{"compound": "amorphous HfO₂ with 6.7 OH/nm²", "system": "reaction HfCl4 → HfCl3* + Cl* at a full inhibitor layer of butanethiol (bound by BuSH + OH* → C4H9S* + H2O; 3.3 per nm²), less one molecule per cell,, in-plane cell area 1.19 nm², pressure of the gas 10 Pa", "method": "transition-state theory on r²SCAN+rVV10", "remark": "not checked against measurements; one patch of a glass that a learned potential made; the product can fall back, so it assumes a further step that takes 1 s; with estimated vibrations", "log10 of the net rate per site in s⁻¹, ignoring competing reactions (150 °C)": -6.4, "log10 of the net rate per site in s⁻¹, ignoring competing reactions (250 °C)": -5.2, "log10 of the net rate per site in s⁻¹, ignoring competing reactions (350 °C)": -4.5}
{"compound": "4H-carborundum", "system": "vacancy–Cl complex (V_{C}–Cl_{C}), most favourable atomic arrangement for each defect charge", "method": "HSE06", "remark": "not checked against measurements", "change in formation energy at a hydrostatic volume change of -1.5% (charge +3, Fermi level at the valence band top) [meV]": 190, "change in formation energy at a hydrostatic volume change of +1.5% (charge +3, Fermi level at the valence band top) [meV]": -198, "change in formation energy at -2% biaxial strain in the (001) plane (charge +3, Fermi level at the valence band top) [meV]": 232, "change in formation energy at +2% biaxial strain in the (001) plane (charge +3, Fermi level at the valence band top) [meV]": 39, "change in formation energy at -1% strain under uniaxial stress along [100] in the most favourable orientation (charge +3, Fermi level at the valence band top) [meV]": 197, "change in formation energy at +1% strain under uniaxial stress along [100] in the most favourable orientation (charge +3, Fermi level at the valence band top) [meV]": 47}
{"compound": "Hg₃Li", "space_group": "P6₃/mmc", "system": "r2SCAN lattice parameters and atomic positions", "method": "LAK + Boltzmann transport with a constant mean free path", "remark": "not checked against measurements", "transverse orbital magnetoresistance Δρ/ρ (averaged over three axes, with field times mean free path at 100 T nm) [%]": 2.5, "transverse orbital magnetoresistance Δρ/ρ (averaged over three axes, with field times mean free path at 1000 T nm) [%]": 53, "longitudinal orbital magnetoresistance Δρ/ρ (averaged over three axes, with field times mean free path at 100 T nm) [%]": 1.1, "longitudinal orbital magnetoresistance Δρ/ρ (averaged over three axes, with field times mean free path at 1000 T nm) [%]": 18}
{"compound": "gas-phase electron-impact dissociative ionization Ir(C₂H₄) + e⁻ → C₂H₄⁺ + Ir + 2e⁻", "method": "PBE0-D3(BJ)//ωB97X-D3(BJ)", "remark": "not checked against measurements; includes a large, rough spin-orbit shift", "thermochemical threshold energy at 0 K [eV]": 12.25}
{"compound": "amorphous 2:3:1 indium-gallium-zinc oxide", "system": "O atom (bonded to 2 In and 1 Ga; 3.78 Å from the defect) at interstitial H (charge +1; as a hydroxyl; nearest metals Ga at 2.4 Å, In at 2.4 Å, Zn at 2.5 Å, Ga at 2.6 Å and Ga at 2.9 Å)", "method": "HSE06 on r²SCAN geometries", "remark": "such values missed their lab check; a learned potential made the glass; the sign means little, as η is near 1", "quadrupole coupling C_Q of ¹⁷O [MHz]": 4.41}
{"compound": "Si(100)-(2×1), with one Cl on each dimer atom, after replacing 5.1 Cl per nm² by F", "system": "reaction Cl(surface) + HF(g) → F(surface) + HCl(g), 1.18 nm² cell", "method": "rev-vdW-DF2//r²SCAN+rVV10", "remark": "r2SCAN+rVV10 missed its lab check on metals", "mean reaction energy (from zero up to this coverage) [eV]": -0.13, "mean reaction energy (from 3.4 per nm² up to this coverage) [eV]": -0.13}
{"compound": "MeNH2 adsorbed on bare NiAl(110)", "system": "coverage 1.08 per nm², intact", "method": "vdW-DF2", "remark": "the same calculation in r2SCAN+rVV10 missed its lab check", "adsorption energy (negative if bound) [eV]": -0.82}
{"compound": "low-density amorphous InGaZnO₄ (5.24 g/cm³)", "system": "O atom (bonded to 1 In, 1 Ga and 1 Zn; 2.91 Å from the defect) at interstitial H (charge -1; as H on metal; nearest metals Ga at 1.6 Å, Zn at 1.7 Å, In at 3.3 Å, Ga at 3.4 Å and In at 3.4 Å)", "method": "r2SCAN", "remark": "not checked against measurements; a learned potential made the glass; usually not the lowest form at this charge; without the cell's charged background, about 0.2 eV higher per unit of positive charge; with the core hole its sign may differ", "initial-state O 1s binding-energy shift (relative to its element's mean in the defect-free film) [eV]": 0.02, "initial-state O 1s binding-energy shift (relative to the same atom without the defect) [eV]": 0.09}
{"compound": "pristine (0001) facet of Co", "system": "ordered monolayer of the phosphonic acid C11H23O3P (R-PO(OH)2 → RPO3H* + ½ H2, R = undec-10-enyl), surface density 3.81 molecules per nm², 1 in each cell", "method": "rev-vdW-DF2", "remark": "not checked against measurements", "reaction energy per molecule (from the uncoated surface and the gas, negative if favourable) [eV]": -2.44, "reaction energy per area (from the uncoated surface and the gas, negative if favourable) [eV/nm²]": -9.3, "work function of the uncoated surface [eV]": 5.22}
{"compound": "wolfram (W)", "space_group": "Im3̄m", "system": "freestanding 2.24-nm-thick (110)-oriented thin film, 10 ML, T = 300 K, I ∥ [11̄1̄]", "method": "r2SCAN", "remark": "not checked against measurements", "ballistic conductance per width [G₀/nm]": 27.6, "ballistic conductance per cross-sectional area [×10¹⁵ S/m²]": 0.953, "ratio to the bulk's ballistic conductance per area": 1.14, "ratio to the bulk's conductivity (at the same constant relaxation time)": 0.949}
{"compound": "amorphous TiO₂ with 4.1 OH/nm²", "system": "reaction [C5H6N]* + Ru(tmm)(CO)3 → [C5H6N]Ru(tmm)(CO)2* + CO (Ru(tmm)(CO)3 = tricarbonyl(trimethylenemethane)ruthenium) at a full inhibitor layer of pyridine (bound by pyridine + H* → C5H6N*; 1.4 per nm²), in-plane cell area 1.46 nm², pressure of the gas 10 Pa", "method": "transition-state theory on HSE06-D3(BJ)//r²SCAN+rVV10", "remark": "not checked against measurements; from a constrained structure, not a true saddle; one patch of a glass that a learned potential made; the reference layer relaxed to a lower form; with estimated vibrations", "log10 of the rate constant of the reaction from the adsorbed state in s⁻¹ (250 °C)": -11.8}
{"compound": "reaction TiCpCl3* + Si* → TiCpCl2* + SiCl* on Si-terminated C54-TiSi2(111)", "method": "RPBE//rev-vdW-DF2", "remark": "this method puts whole depositions too far uphill; the surface itself rearranges", "reaction energy (each species adsorbed separately) [eV]": 0.17}
{"compound": "amorphous 1:4:1 indium-gallium-zinc oxide", "system": "O atom (bonded to 1 In and 2 Ga; 3.53 Å from the defect) at an O vacancy (charge +2; the missing O was bonded to 1 In and 2 Ga; nearest metals Ga at 1.7 Å, Ga at 2.1 Å, In at 2.8 Å, Zn at 3.0 Å and Ga at 3.4 Å)", "method": "HSE06 on r²SCAN geometries", "remark": "such values missed their lab check; a learned potential made the glass", "quadrupole coupling C_Q of ¹⁷O [MHz]": 4.57}
{"compound": "α-gallium sesquioxide", "space_group": "R3̄c", "system": "Hf-on-Ga substitution, under the most favourable growth conditions for the dopant, Δμ_Hf = -4.74 eV and Δμ_Ga = -0.17 eV relative to the elemental phases", "method": "r²SCAN with HSE06 band edges + a hydrogenic model with r²SCAN's band mass", "remark": "not checked against measurements", "formation energy with Fermi level at valence band top (charge 0) [eV]": 2.05}
{"compound": "amorphous indium gallium oxide (In:Ga = 3:1 in atomic ratio) with interstitial hydrogen", "system": "site average, EF at the conduction-band edge, referenced to ½H₂", "method": "r2SCAN", "remark": "a learned potential made the glass; not checked against measurements", "formation energy (charge +1) [eV]": -1.08}
{"compound": "molybdenum (Mo)", "space_group": "Im3̄m", "system": "tensile axis ∥ [110], all other σij = 0", "method": "r2SCAN", "remark": "past the first instability in r2SCAN", "transverse strain (perpendicular to the load and to [001], at 22.5% tensile strain) [%]": -5.9, "transverse strain (perpendicular to the load and to [001], at 25% tensile strain) [%]": -6.3, "transverse strain (perpendicular to the load and to [001], at 27.5% tensile strain) [%]": -6.5, "transverse strain (perpendicular to the load and to [001], at 30% tensile strain) [%]": -6.7, "transverse strain (perpendicular to the load and to [001], at 32.5% tensile strain) [%]": -6.9, "transverse strain (perpendicular to the load and to [001], at 35% tensile strain) [%]": -7.0}
{"compound": "α-quartz SiO2", "space_group": "P3221", "system": "C on Si's site next to a vacancy of O, charge +1, spin 1/2, about C1 symmetry, nucleus: Si with 3 O at 1.62 Å, with the most spin", "method": "DD-PBE0 on HSE06 geometries", "remark": "this charge is never the stable one", "net spin on the atom (in its Voronoi cell) [electrons]": 0.706}
{"compound": "β-Si₃N₄(0001) with 6.0 surface NH₂ and 6.0 surface NH species per square nanometre", "system": "reaction N-Hf(NMe2)3* + NH3 → N-Hf(NH2)(NMe2)2* + HNMe2 (co-reactant's ligand exchange; following N-H* + Hf(NMe2)4 → N-Hf(NMe2)3* + HNMe2; the grafted Hf is bonded to one NH and one NH2 of the surface), 1.50 nm² surface cell", "method": "r²SCAN+rVV10", "length of the new Hf-N bond in the product [Å]": 2.03}
{"compound": "CH₃NC adsorbed on an aluminum-terminated γ-TiAl(110) slab", "method": "rev-vdW-DF2", "shortest bond from adsorbate C to surface Ti [Å]": 2.00, "shortest bond from adsorbate C to surface Al [Å]": 2.09, "shortest bond from adsorbate N to surface Al [Å]": 1.91, "shortest bond from adsorbate N to surface Ti [Å]": 2.45, "longest C-N bond length within the adsorbate [Å]": 1.46, "C-H bond length within the adsorbate [Å]": 1.10}
{"compound": "zinc-blende boron monophosphide", "system": "Cr-on-B substitution, q = +1, S = 2/2, without phonon–carrier scattering, n_def = 1×10²⁰ cm⁻³", "method": "PBEsol (partly with r²SCAN force constants) + T-matrix and Boltzmann transport", "remark": "the same calculation in r2SCAN missed its lab check on dopants that give free carriers; leaves out scattering by the defect's spin or reorientation; from a small supercell, whose images affect the defect strongly", "reduction of the lattice thermal conductivity at 300 K [%]": 70, "added thermal resistivity at 300 K [m K/kW]": 4.8}
{"compound": "cleavage of bromine from surface-bound NbBr₅, with NbBr₄ and Br both staying adsorbed, on NbSi₂(101̄2) terminated by silicon", "method": "rev-vdW-DF2", "remark": "it probably has a faster way to split", "Nb-Br distance in the transition state (breaking bond) [Å]": 3.16, "magnitude of the transition state's imaginary frequency (rigid slab) [cm-1]": 92, "net Bader charge on the adsorbate in the transition state [e]": -1.19, "zero-point correction to the forward barrier [eV]": -0.01}
{"compound": "titanium trialuminide (TiAl₃)", "space_group": "I4/mmm", "system": "diffusion of interstitial Cl, at the highest saddle for diffusion within the (001) plane, Cl next to 5 Al and 2 Ti, host Al displaced off the lattice sites", "method": "r2SCAN", "vibrational energy ħω of Cl in the fixed host (lower of two modes across the path) [meV]": 29, "vibrational energy ħω of Cl in the fixed host (higher of two modes across the path) [meV]": 29}
{"compound": "one Ir atom on free-standing pristine monolayer 1T-HfS2", "system": "where it lands", "method": "r²SCAN+rVV10", "remark": "this method missed its lab check", "distance from the sheet's mid-plane [Å]": 1.94}
{"compound": "gas-phase reaction TaCl4(OH) → TaCl3(OH) + Cl", "method": "ωB97M(2)//PBE0-D3(BJ)", "bond dissociation enthalpy at 298 K [kJ/mol]": 372.8}